We ran HSE06 on Ca2LaIn9 (space group P4/mmm) and found that its density of states within about 0.4 eV of the Fermi level is 0.423 states/eV per atom.
We ran r2SCAN+D3(BJ) on Sc2ZrO (space group P63/mmc) and found that its volume is 17.1 Å³/atom.
When selenium incorporated on the antimony sublattice (Se_Sb) (13-fold site) in Ti2Fe3Sb2 (space group R3m) (on 1 of 8 sublattice sites) is calculated with r2SCAN+rVV10, the net spin moment of the cell is 15 μB and the largest spin moment on one atom is 2.559 μB.
When a neutral tellurium-on-germanium antisite (Te_Ge) (site 2 of 4) in Sn4Ge4SeTe7 (space group P1) (32 atoms per supercell, pure elements as reference) is calculated with PBEsol, the defect formation energy is 0.96 eV.
We ran PBEsol on InAl2P2As (space group P63mc) and found that its volume is 22.8 Å³/atom.
We ran r2SCAN+rVV10 on the (100) facet of Y2Ge5 (space group Pmmn) (3.9 Å slab) and found that its work function is 4.25 eV.
When a neutral tantalum-on-selenium antisite (Ta_Se) in TaNb4Se2S2 (space group C2/m) (27 atoms per supercell) is calculated with PBEsol, the density of states within about 0.4 eV of the Fermi level is 0.551 states/eV per atom.
When the (110) facet of La4CSe3 (space group P2/c) (10.7 Å slab) is calculated with r2SCAN, the surface energy is 0.82 J/m2.
We ran HSE06 on the (11-20) facet of SrLaAsS (space group R3m) (6.5 Å slab) and found that its electron affinity is 2.77 eV.
When antiperovskite Na3TeH is calculated with PBEsol, the shear modulus (Hill average) is 19.00 GPa, the Young's modulus (Hill average) is 45.63 GPa, the elastic constant C11 is 49.26 GPa, the elastic constant C12 is 13.48 GPa, the elastic constant C44 is 19.79 GPa and the Poisson's ratio (Hill average) is 0.201.
We ran PET-MAD-S 1.6 (machine-learned potential) on Rb2GeClBr3 (space group Immm) and found that its energy of formation is -1.57 eV/atom.
We ran HSE06 on Pb substituting for Mn in Rb2MnF5 (space group P4/mmm) (1 in 4) and found that its calculated gap between filled and empty levels is 2.078 eV, its net spin moment of the cell is 3 μB and its largest spin moment on one atom is 3.467 μB.
When Cs4RuO4 (space group C2/m) is calculated with MACE-MPA-0 (machine-learned potential), the volume is 25.7 Å³/atom.
When Ag substituting for Te (6-fold site) in Te4O9 (space group R-3) (1 in 8) is calculated with rev-vdW-DF2, the net spin moment of the cell is 0.969 μB and the largest spin moment on one atom is 0.065 μB.
We ran PBEsol on the (001) surface of Bi2O2Se (space group C2/c) (5.7 Å film) and found that its surface energy is 0.49 J/m2.
We ran HISS+SOC on a 2D form of AgAuCl4 (space group C2/c) (2 layers thick) and found that its ionization energy is 8.43 eV.
We ran r2SCAN on Y2VO5 (space group C2/c) and found that its largest spin moment on one atom is 0.754 μB.
When gold incorporated on the tantalum sublattice (Au_Ta) in orthorhombic LaTaO4 (on 1 of 4 sublattice sites) is calculated with vdW-DF3-opt1, the substitution energy is 11.30 eV.
When the (110) facet of TaRuFeAl (space group F-43m) (4.2 Å slab) is calculated with PET-OMat-S+D3(BJ) (machine-learned potential), the surface energy is 3.12 J/m2.
We ran HSE06 on the (11-20) facet of In3AlAs4 (space group P3m1) (10.5 Å slab) and found that its electron affinity is 3.82 eV.
When a 2D form of Cu2TeBr6 (space group R-3) (2 layers thick) is calculated with HSE06+D3, the mean distance to the nearest neighbour is 2.415 Å, the height between the outermost atoms is 9.826 Å and the mean spacing of the layers is 6.599 Å.
When Mg3Cd2BeS3Te3 (space group Cm) is calculated with r2SCAN, the volume is 26.7 Å³/atom.
When a neutral silicon monovacancy (V_Si) (next to 8 Ni and 1 Pt) in PtNi3Si2 (space group P4mm) (24 atoms per supercell) is calculated with PBEsol, the density of states within about 0.4 eV of the Fermi level is 0.507 states/eV per atom.
When gold incorporated on the palladium sublattice (Au_Pd) in MgRh2PdB (space group P2/m) (on 1 of 6 sublattice sites) is calculated with MACE-MPA-0 (machine-learned potential), the substitution energy is 0.61 eV.